AgP2Rb5 in P6_3/mmc, hexagonal by r²SCAN+rVV10 -> magnetic moment 0.00 μ_B/atom
Ag3CrF6 in R-3, rhombohedral by r2SCAN (remark: the magnetic order is undecided) -> magnetic moment 0.30 μ_B/atom
BO3Ru in R-3c, rhombohedral by r2SCAN -> shear modulus 96 GPa, Young's modulus E 253 GPa
Sc2Zr2N3 in C2/m, (001) surface by r2SCAN -> vacuum work function 3.50 eV
N4YZr3 in Pm-3m, cubic, (100)-oriented surface by r2SCAN -> surface energy γ 1.37 J m-2
Be2CN4Si in Pc, monoclinic by HSE06 -> calculated minimum direct energy gap 6.16 eV, density 3.30 g cm⁻³, energy relative to the most stable decomposition products 111 meV atom⁻¹
Al2CTe in I-42d, tetragonal by r²SCAN+rVV10 -> E_f -0.26 eV/atom
ReRh3W2 in P2/m, monoclinic by r2SCAN -> E_f -0.16 eV/atom
Au2Re2Ta3 in I4/mmm, tetragonal by r2SCAN -> volume per atom 16.6 A^3/atom
B2Co5FeSc2 in P4/mbm, tetragonal by r2SCAN -> shear modulus 124 GPa, Young's modulus E 307 GPa
NbCu2Au15In2 in C2/m, (21-1) surface by r2SCAN -> surface energy γ 0.94 J m-2
FeMnTi2 in Fm-3m, cubic by r2SCAN -> maximum magnetic moment on an individual atom 2.65 Bohr magnetons, saturation magnetisation μ_0M_s 0.40 T, abs((N_↑ − N_↓)/(N_↑ + N_↓)) at EF 46 %
Be2CuHgInTe5 in P1, triclinic by r2SCAN -> E_f -0.35 eV/atom
As2Ga3Sb in Cmc2_1, orthorhombic by r2SCAN -> magnetic moment 0.00 μ_B/atom
Dy7O9F3 in R3, (0001) surface by r2SCAN -> surface energy γ 1.00 J m-2
Mg2NiZn3 in R-3m by HSE06 -> volume per atom 15.4 A^3/atom
In3Se6Y in R3, rhombohedral by r²SCAN+rVV10 -> E_f -1.00 eV/atom
FeLi3O4 in I-43m, cubic by r²SCAN+U -> shear modulus 76 GPa, Young's modulus E 180 GPa
Na3Sr2TaO6 in C2/m by r2SCAN -> calculated minimum direct energy gap 4.38 eV
O7P2W in I-42d, tetragonal by r2SCAN -> E_f -2.13 eV/atom
C2TiZr2 in P-3m1, trigonal, (0001)-oriented surface by r²SCAN+rVV10 -> surface energy γ 1.81 J m-2
Mg2O8Pt3 in P4_332, cubic by r2SCAN -> volume per atom 12.0 A^3/atom
dicobalt boride in I4/mcm, tetragonal by r2SCAN -> magnetic moment 0.89 μ_B/atom; vs expt.: saturation moment per atom 0.507 μB (Al2Cu type, bulk magnetic measurements)
Ba4HNb9O16 in P4/nmm, tetragonal by r2SCAN -> magnetic moment 0.00 μ_B/atom